crystal & system & functional & remark & result \\
\hline
amorphous In-Zn-O with In:Zn = 1:5 & O atom (neighbours Zn at 1.86 Å (which has 3 O), Zn at 1.95 Å (4 O), Zn at 2.14 Å (4 O), In at 2.17 Å (5 O); 2.46 Å from the defect) at an O vacancy (charge +2; the missing O was bonded to 1 In and 3 Zn; nearest metals Zn at 2.0 Å, Zn at 2.2 Å, Zn at 2.5 Å, In at 2.6 Å and In at 3.3 Å), 1 eV broadening, energy scale calibrated to ZnO's measured peak & r2SCAN with a full core hole & not checked against measurements; a learned potential made the glass & maximum cross-section σ_max of the 1st of 3 O K-edge absorption peaks 0.77 Mb; O K-edge XAS intensity at the top of peak 2 of 3 (as a cross section) 0.88 Mb; O K-edge absorption cross section at the 3rd of 3 peaks 0.89 Mb \\
hydroxylated monoclinic HfO2(-111), with 2.3 terminal OH and 2.3 bridging OH per nm² & surface O atom (bonded to 2 Hf, and to Cu of the adsorbate; 0.7 Å below the adsorbate-free surface's top heavy atom) beside the adsorbed product of the step O-H* + Cu(hfac)(vtms) → O-Cu(vtms)* + Hhfac (vtms = vinyltrimethylsilane), coverage 0.76 per nm² & r2SCAN on r2SCAN+rVV10 geometries & the product may have lower forms; less sure, as electrons probably drifted into a level that the hole pulls down & atoms-in-molecules (AIM) charge on O with the core vacancy present and its charge counted -0.77 e \\
reaction Rh(C2H4)2(acac)* → Rh(CH3C(O)CHC(CH2)O)(C2H4)2* + H* on Rh(111) precovered with 10.2 Si per nm² & 1.57 nm² cell, acac: acetylacetonate & RPBE//rev-vdW-DF2 & the surface itself rearranges; the clean surface's value is doubtful; it binds differently on the clean surface & transition-state destabilization relative to the clean surface, both energies referenced to the gas (positive = less stable) -1.33 eV \\
amorphous Ga-Zn-O with Ga:Zn = 1:2 & H atom (neighbours Ga at 1.60 Å (which has 3 O), Zn at 1.82 Å (3 O); nearest O at 2.64 and 2.66 Å) at an O vacancy holding one H (charge 0; as H on metal; the missing O was bonded to 2 Ga and 1 Zn; nearest metals Zn at 1.6 Å, Ga at 2.0 Å, Ga at 2.6 Å, Ga at 3.2 Å and Zn at 3.2 Å) & HSE06 on r2SCAN geometries & not checked against measurements; a learned potential made the glass; it may ionize in a larger cell; this form is never the stable one in HSE06 & one-third of the trace of the ¹H hyperfine tensor 4.3 MHz; principal value of A(¹H) with the smallest magnitude 3.2 MHz; A_mid(¹H) (hyperfine principal value of intermediate magnitude) 3.5 MHz; ¹H hyperfine interaction along the principal axis of strongest coupling 6.2 MHz \\